r2SCAN run on westerveldite (iron arsenide), (001)-oriented surface finished: work function = 5.09 eV